DFT results

| Crystal | Space group | Theory | Result | expt. |
|---|---|---|---|---|
| KLaScOsO6 | P1 | DFT (r2SCAN) | volume 12.7 Å³ per atom | - |
| Mn4Ni3CaO8 | R-3m, #166 | DFT (r2SCAN) | net moment 0.25 μB per atom | - |
| Rh2Os2W | Cmcm, #63 | DFT (r2SCAN) | net moment 0.00 μB per atom | - |
| RbSb | C2/m | r2SCAN+rVV10 | density 3.59 g/cm³; energy above competing phases 116 meV/atom; cohesive energy 2.27 eV/atom; states at Fermi level 0.37 per eV per atom | RbSb (phase not stated): density 4.08 g/cm³ (X-ray) |